First-principles data

Formula, Space group, Functional, Theoretical VBM–CBM gap [eV]
Mg3CdSn2S6, P4mm, rev-vdW-DF2, 0.00
BTe3O3F15, "P63/m, no. 176", rev-vdW-DF2, 4.39